Simulation summary

crystal; space group; system; functional; remark; EA [eV]
Rb2PdH2(001) slab; I4/mmm; 19.0 Å thin film; hybrid DFT (HSE06); doubtful; 0.51
RhAlCl6; -; atomically thin sheet; DFT (PBEsol); -; 4.73
Cd3Hg2S3Se2(100) slab; C2; 4.7 Å thin film; HSEsol; -; 3.57
Nb3TeCl7; -; sheet; DFT (PBEsol); doubtful; 4.66